Computed values

Crystal & System & Theory & Remark & Energy of substitutional Al relative to the lowest-energy Al configuration there [eV] & Excess energy of the Al_Rh–V_Rh defect complex over the most favorable Al state there [eV] \\
\hline
Al interfacial diffusion along the coincidence boundary between Rh(111) and 3C-SiC(111) terminated by Si & 4:3 heterointerface supercell, azimuthal angle 30°, misfit strain of 0.7% and 0.7% accommodated in SiC & RPBE & the same calculation in r2SCAN missed its lab check; an idealized interface & 0.00 & 1.29 \\